DFT results

| compound | symmetry | functional | remark | formation energy [eV/atom] |
|---|---|---|---|---|
| Pb2CdTeO6 | Fm-3m | r2SCAN+rVV10 | doubtful: it includes the strain energy of another functional's geometry | -1.34 |